DFT results

formula	symmetry	case	method	remark	result	observed
ordered W0.5Mo0.5Se1.5Te0.5	P3m1, trigonal	-	rev-vdW-DF2	-	a 3.361 Å; lattice parameter c 13.30 Å	-
intermetallic Ru2Al3	-	(001)-oriented film, about 7 Å thick, with Cu for the outermost Al	DFT-PBE	-	average distance from each atom to its closest neighbor 2.595 Å; z_max − z_min of the atomic positions 5.536 Å; distance from a substituent to the closest unsubstituted atom of the slab 2.598 Å	-
BiSScTe2	R3m, rhombohedral	two-dimensional (2D) nanosheet, 1 layer	revPBE	-	directionally averaged hole effective mass (harmonic mean) 0.415 mₑ	-
ordered Al0.75Ga0.25Sb0.25As0.75	R3m, rhombohedral	-	GFN1-xTB (tight binding)	-	bulk elastic modulus 50 GPa	-
ordered CoGe0.5Si0.5	C2/m, monoclinic	-	DFT-PBE	-	density of states within about 0.2 eV of the Fermi energy 0.500 states/eV per atom	-
Sb2Te3 (antimony telluride)	-	two-dimensional (2D) nanosheet	DFT-r2SCAN	-	electron affinity χ 3.94 eV	-
Be2Cd3S4Te	I-4m2	(100) surface, 5.8 Å film	DFT-PBEsol	-	workfunction 4.15 eV	-
FeB-type titanium monosilicide	Pnma, orthorhombic	substitutional tin on the silicon site, 1 in 16	SevenNet-l3i5 (machine-learned potential)	-	substitution energy 1.95 eV	-
As3Ga4In2P3	P1, triclinic	-	PET-OMat-S (machine-learned potential)	-	elastic-constant Debye temperature TD 315.6 K	-
ordered PbSe0.6Te0.4	C2/m, monoclinic	-	PET-OMAD-S (machine-learned potential)	-	mean atomic volume 30.4 Å³ per atom	-
Ge2S5Sc2	P-3m1, trigonal	two-dimensional (2D) nanosheet, 1 layer	rev-vdW-DF2	-	electron affinity χ 5.21 eV	-
BiSb3Se2Te4	R3m	-	PET-OMat-S+D3(BJ) (machine-learned potential)	-	bulk elastic modulus 35 GPa	-
sodium palladium arsenide (Na2PdAs2)	Cmcm, orthorhombic	-	PET-OMat-S (machine-learned potential)	-	mean atomic volume 23.3 Å³ per atom	-
intermetallic AuAlGa(110) slab	F-43m, cubic	10.6 Å film	r2SCAN+D3(BJ)	-	workfunction 4.63 eV	-
ordered Zn0.25Cd0.75Te	Pm-3m, cubic	-	DFT-PBE	doubtful: it includes the strain energy of another functional's geometry	mixing energy relative to CdTe and ZnTe in the Fm-3m structure 20.93 meV per atom	-
BC2N	P222_1, orthorhombic	neutral interstitial nitrogen, under -0.8% of biaxial strain in the (010) plane, 64-atom cell, from the pure elements	DFT-PBEsol	-	E_form 7.60 eV	-
B2 AlRu	-	-	DFT-PBE	-	density of states within about 0.2 eV of the Fermi energy 0.811 states/eV per atom; Fermi velocity averaged over the Fermi surface 5.463 10⁵ m/s	-
intermetallic WRu3	P6_3/mmc, hexagonal	-	WC	-	theoretical electronic band gap 0.00 eV	-
zirconium titanium tin selenide (ZrTiSnSe6)	-	substitutional iodine on the selenium site (next to 2 Sn and 1 Ti) in a sheet, 16.7% I	DFT-r2SCAN	doubtful	workfunction 5.35 eV	-
ordered Sn0.2Ge0.8S0.2Te0.8	R3m, rhombohedral	-	DFT-PBEsol	-	a 4.146 Å; lattice parameter c 51.92 Å; volumetric mass density 6.134 g/cc; average distance from each atom to its closest neighbor 2.812 Å; minimum distance between any two atoms 2.735 Å	-
BaTaO3	Pm-3m	neutral Ba vacancy, 35-atom cell	DFT-PBEsol	-	density of states within about 0.4 eV of the Fermi energy 0.207 states/eV per atom	-
zinc blende gallium phosphide	-	substitutional antimony on the phosphorus site, 1 in 27	vdW-DF-C09	-	theoretical widest band gap in the vicinity of the Fermi level 1.450 eV; theoretical HOMO-LUMO energy gap ΔEHL 1.450 eV	undoped GaP (F-43m): band gap 2.26 eV (approximate)
TiSe	Pnma	(001) surface, 6.3 Å film	DFT (LDA)	doubtful: it includes the strain energy of another functional's geometry	surface formation energy 1.08 J/m2	-
Bi3SbS2Te4	Cm	-	SevenNet-0+D3(BJ) (machine-learned potential)	without LO-TO splitting	top zone-centre optical mode 218 cm^-1	-